Ca3IrSn3 (P-1) was studied in HSE06, where its N(E) within ~0.4 eV of E_F equals 0.338 states/eV per atom.
Ti substituting for Ta (Ti(Ta)) (site 1 of 4) in Ta5Nb2MoC8 (C2/m) (1 out of 10) was studied in r²SCAN+D3(BJ), where its N(E) within ~0.4 eV of E_F equals 0.315 states/eV per atom.
Within PBEsol, a neutral vanadium-site vacancy (v(V)) in TiAlV2C4 (P-1) (supercell of 32 atoms) is found to have a N(E) within ~0.4 eV of E_F of 0.319 states/eV per atom.
Within HSE06, S substituting for Se (next to 3 Ba and 3 La) in BaLa2Se3 (P-3m1) (1 in 12) is found to have a N(E) within ~0.4 eV of E_F of 0.338 states/eV per atom.
Se substituting for As (Se(As)) (next to 1 Al and 3 Ga) in Ga2Al4N3As3 (P3m1) (1 out of 9) was studied in r²SCAN, where its N(E) within ~0.4 eV of E_F equals 0.102 states/eV per atom.
AgTaSe3 (Cmcm) was studied in LDA, where its N(E) within ~0.4 eV of E_F equals 0.126 states/eV per atom.
Within r²SCAN, a neutral Cu-site vacancy (V(Cu)) (4-fold site) in La3Cu4P4 (Immm) (supercell of 33 atoms) is found to have a N(E) within ~0.4 eV of E_F of 0.369 states/eV per atom.
Within LDA, Sn substituting for Ga (Sn(Ga)) in Y2GaSi2 (P4/mbm) (1 out of 6) is found to have a N(E) within ~0.4 eV of E_F of 0.388 states/eV per atom.
A neutral Au interstitial in Ni6AuAg3In2 (P3m1) (36-atom cell) was studied in HSE12s, where its N(E) within ~0.4 eV of E_F equals 0.437 states/eV per atom.
A neutral Ti vacancy in TiNb5C3 (R3) (36-atom cell) was studied in r²SCAN+D3(BJ)+SOC, where its N(E) within ~0.4 eV of E_F equals 0.564 states/eV per atom.
As substituting for Sn (As(Sn)) (next to 2 Ge and 2 Si) in Sn2Ge5Si (Pm) (dopant: As, 12.5%) was studied in HSE06, where its N(E) within ~0.4 eV of E_F equals 0.159 states/eV per atom.
Within optB88-vdW, neutral N in an interstitial position (N(i)) in ZrTa2Nb3 (P4/mmm) (supercell of 24 atoms) is found to have a N(E) within ~0.4 eV of E_F of 1.286 states/eV per atom.